Calculated properties

orthorhombic LuCoH3 in Cmcm
functional: r2SCAN+rVV10
atomic volume: 8.4 Å3/atom